Simulation summary

r²SCAN gives YRhSi (space group Pnma, No. 62) an interband part of Im ε(ω) at a photon energy of 3 eV of 12 and an interband part of Im ε(ω) at a photon energy of 5 eV of 7.4. r²SCAN gives KBiP4O12 (space group P21) a formation energy of -2.25 eV atom⁻¹. r²SCAN predicts that CaLaMgSn (space group F$\bar{4}$3m, No. 216) (remark: metallic, and in good metals electrons carry most of the heat) has a bulk-to-shear modulus ratio of 1.92, a P-wave velocity V$_{P}$ of 3.88 km s⁻¹, a shear sound velocity of 2.15 km s⁻¹, an average sound speed v$_{avg}$ of 2.40 km s⁻¹, a Debye temperature of 231 K and a minimum lattice thermal conductivity κ$_{min}$ of 0.48 W m-1 K-1. HSE06 predicts that PuH$_{2}$Cl (space group R$\bar{3}$m, No. 166) has a calculated band gap of 3.24 eV. r²SCAN gives Sc$_{3}$NiRh$_{2}$ (space group P4/mmm, No. 123) a wavelength of the dip in reflectivity of 500 nm and a reflectivity at the dip of 30 %. r²SCAN+U gives h-FeScO$_{3}$ an average electron effective mass of 6.60 m₀. r²SCAN predicts that YAu8Zn2 (space group C2/m) has an unscreened free-carrier plasma energy ħω_p of 4.76 eV, a minimum unscreened plasma energy over polarizations of 4.43 eV, a −Re(ε)/Im(ε) at a wavelength of 633 nm of 0.73, a solar absorptance of an opaque sample of 30 %, a daylight transmission at 10 nm thickness of 22 % and a spectral width of the indefinite-permittivity range of 0.00 eV. r²SCAN+U gives Ba$_{3}$Mo$_{2}$O$_{2}$(PO$_{4}$)$_{4}$ (space group P$\bar{1}$, No. 2) a bulk-to-shear modulus ratio of 1.64, a P-wave velocity V$_{P}$ of 4.54 km s⁻¹, a shear sound velocity of 2.63 km s⁻¹, an average sound speed v$_{avg}$ of 2.92 km s⁻¹, a Debye temperature of 356 K and a minimum lattice thermal conductivity κ$_{min}$ of 0.91 W m-1 K-1.